{"compound": "intermetallic V6RhGa", "space_group": "No. 200", "system": "no spin", "method": "PBE", "V/N [Å3/atom]": 13.6}